[B3LYP-D4/C-PCM with no outer waters] aqueous [Zn(CH5N)(H2O)5]²⁺, octahedral, singlet, ligand bound by 1 amine N; ligand, in any protonation state: methylamine: Zn–N coordination bond length for the ligand's amine group = 2.086 angstrom, r_min(Zn–O_water) = 2.150 angstrom, longest Zn–OH2 bond length = 2.178 angstrom